DFT results

Ti2ZnN MAX phase, -1.2% strain applied along the [1-100] axis by r²SCAN+rVV10 => average volume per atom 12.8 Å^3/atom
La2Ru3Co (space group R-3m) by SevenNet-l3i5 (machine-learned potential) (remark: without LO-TO splitting) => highest Γ-point phonon frequency 165 cm⁻¹
GeSi7 (space group I-42m), +1% biaxial strain in the (001) plane by LDA => average volume per atom 20.3 Å^3/atom
Zn2HgAsI3 (space group Pm), +0.8% (010) biaxial strain by sX-LDA => calculated direct gap E_g,dir 1.320 eV
Cu3In (space group I4/mmm) by r2SCAN => average volume per atom 13.8 Å^3/atom
AlN (space group Fm-3m), +1.2% biaxial strain in the (001) plane by PET-OMat-S (machine-learned potential) => E_strain 3.013 meV per atom, mean in-plane stress σ_∥ (positive = tensile) 4.678 GPa
SrCa2As2 (space group P-3m1), -2.4% biaxial strain in the (0001) plane by PET-OMat-S (machine-learned potential) => E_strain 7.574 meV per atom, mean in-plane stress σ_∥ (positive = tensile) -1.698 GPa
Au7Sn (space group Fm-3m) by rVV10 => calculated E_g 0.00 eV
Y3Cu2PdIn3 (space group P-62m) by optB88-vdW => E_form -0.56 eV per atom
post-perovskite MgGeO3 (space group Cmcm) by r2SCAN => unit-cell parameter a 2.809 Å, unit-cell edge length b 9.342 Å, c 6.931 Å, D_calc 5.292 g/cm3, mean nearest-neighbour distance 1.929 Å [experimental value: MgGeO3 (ilmenite, R-3): density = 4.97 g/cm³]
Na2TiO3 (space group Imm2) by PBEsol (remark: doubtful) => electron effective mass 3.39 m₀
YSc3In2N6 (space group P3m1), +4.5% (10-10) biaxial strain by r2SCAN => lowest Γ-point phonon frequency excluding acoustic modes (imaginary reported as negative) 51.67 cm⁻¹